Calculated properties

According to RPBE, an adsorbed Al monomer on TiN(111) precovered with one monolayer of O in the positions of the next N atoms (unreacted with the surface) (remark: the same calculation in r2SCAN+rVV10 missed its lab check; an idealized termination) has a binding energy against the free atom (positive if bound) of 3.01 eV. According to r2SCAN+rVV10, a lone copper adatom on bare cubic-phase TaN(100) with a distorted structure (unreacted with the surface) (remark: this method missed its lab check; the slab's magnetism may be an artefact; a soft, vacancy-free slab, unlike the real crystal) has a binding energy against the free atom (positive if bound) of 2.39 eV.